- Ag6ZnSn2 (Immm), neutral Ag vacancy (10-fold site), 27-atom cell: r²SCAN D(E) averaged from about 0.4 eV below to about 0.4 eV above E$_{F}$ 0.343 states/eV per atom
- orthorhombic Ta$_{5}$Au(100) slab (Cmmm, no. 65), 5.1 Å film: r²SCAN nearest-neighbor distance averaged over all atoms 2.724 Å, film thickness t from the outermost nuclear positions 3.837 Å, shortest interatomic distance 2.680 Å
- orthorhombic TaMo$_{3}$Rh$_{2}$Co$_{2}$ (Fmm2, no. 42): r²SCAN D(E) averaged from about 0.4 eV below to about 0.4 eV above E$_{F}$ 0.750 states/eV per atom, Hill shear modulus 105.4 GPa, polycrystalline Young's modulus (Hill) 280.0 GPa, highest Γ-point phonon frequency of the simulation cell 260.3 cm^-1, mixing enthalpy with respect to Pmmm Mo$_{2}$RhCo and Pmmm Ta$_{2}$RhCo -8.238 meV/atom, ν$_{VRH}$ 0.328
- tetragonal ordered In$_{0.5}$Ga$_{0.5}$S (I4/mcm, no. 140), mercury at the gallium position ($\mathrm{Hg_{Ga}}$), 1 in 8: r²SCAN lattice constant a 7.801 Å, c-axis length 6.015 Å, doped-site bond distance d$_{avg}$, averaged over the 4 nearest neighbours 2.543 Å, per-atom volume change ΔV/V$_{0}$ -0.483 %
- La2BiS (R-3m), (10-10) surface, 7.6 Å film: r2SCAN+SOC workfunction 2.85 eV
- tetragonal Ti$_{4}$NiCu (P4/mmm, no. 123), manganese at the nickel position ($\mathrm{Mn_{Ni}}$), 1 in 4: PBEsol D(E) averaged from about 0.4 eV below to about 0.4 eV above E$_{F}$ 0.847 states/eV per atom
- monoclinic K$_{2}$Se$_{5}$ (C2/m, no. 12): HSE06 calculated widest gap in the density of states around E$_{F}$ 1.452 eV, calculated HOMO-LUMO energy gap ΔE$_{HL}$ 1.452 eV
- Zr2NiS4 (Cm), (010) surface, 5.5 Å film: HSE06 γ$_{surf}$ 1.00 J m-2
- W4C3 (R-3m): PBEsol (remark: without LO-TO splitting) ω$_{max}$(Γ) 699 cm^-1
- monoclinic CaPb$_{4}$Te$_{2}$Se$_{3}$ (Cm, no. 8): r²SCAN (remark: doubtful) m$_{h}$* (harmonic average over directions) 0.394 m_e
- tetragonal Sc$_{4}$HfCu$_{5}$(110) slab (P4/mmm, no. 123), 9.0 Å film: HSE06 workfunction 3.72 eV
- ZnSnPAs (I212121), Ge substituting for As, 1 in 8: HSE06 (remark: doubtful: the run may have ended in a false, metastable or unconverged electronic or spin state) calculated widest gap in the density of states around E$_{F}$ 0.710 eV
- cubic Cr$_{3}$Ni (Pm$\bar{3}$n, no. 223), zinc at the nickel position ($\mathrm{Zn_{Ni}}$), 1 in 8: r2SCAN+rVV10 energy of substitution 0.34 eV
- Re2SSe3 (P-1), substitutional P impurity at the Se site (P_Se) (site 2 of 3), substitution level 1/18: r2SCAN+D3(BJ) net magnetic moment of the simulation cell (spin only) 1 μ_B, largest local magnetic moment (spin contribution) 0.383 μ_B
- Hf2Zr2Al3 (Cmmm), neutral Hf vacancy, 28-atom cell: optB86b-vdW D(E) averaged from about 0.4 eV below to about 0.4 eV above E$_{F}$ 0.709 states/eV per atom
- monoclinic Cu$_{2}$I$_{3}$ (Cc, no. 9): PBEsol+D3(BJ) D(E) averaged from about 0.4 eV below to about 0.4 eV above E$_{F}$ 0.926 states/eV per atom